{"compound": "rhombohedral AlLaO3", "space_group": "R-3c, rhombohedral", "system": "Sr_La–v_O complex, net charge +1 e", "method": "r2SCAN meta-GGA", "remark": "such values missed their lab check, which had only other elements", "ΔEB(Al 2p) relative to the perfect crystal (initial state, mean of 2 atoms 2.6 Å from the defect centre) [eV]": 0.19}
{"compound": "RC for the gas-phase protolysis NiCl2 + (CH3)2NNH2 → Ni(CH3N(CH3)NH)Cl + HCl", "system": "S = 1", "method": "PW6B95-D3(BJ)//ωB97X-D3(BJ)", "remark": "not checked against measurements", "enthalpy minus the summed enthalpies of the isolated reactants, all at 298 K [kJ/mol]": -129.9}
{"compound": "bilayer of GaSe-type GaInSe2 (Se-Ga-In-Se from the bottom) in AbbA BaaB stacking", "system": "site order: bottom to top, uppercase = anion", "method": "r2SCAN+rVV10", "interlayer gap Δz between the interfacial atomic planes [Å]": 3.242, "wavenumber of the rigid-layer breathing mode [cm⁻¹]": 24.1}
{"compound": "amorphous 1:3:6 indium-gallium-zinc oxide", "system": "Ga atom (bonded to 4 O; 3.54 Å from the defect) at an O vacancy with one H 2.5 Å away (charge -1; as H on metal; the missing O was bonded to 1 Ga and 2 Zn; the metals nearest to the vacant site are Zn at 1.3 Å, Ga at 1.7 Å, Ga at 2.8 Å, Zn at 2.9 Å and Zn at 3.4 Å)", "method": "r2SCAN meta-GGA", "remark": "such values missed their lab check; a learned potential made the glass; metals trap two of the electrons, and in HSE06 such forms are almost never as stable as charge +1", "⁷¹Ga quadrupole coupling C_Q (eQV_zz/h) [MHz]": 12.4, "quadrupolar asymmetry": 0.26}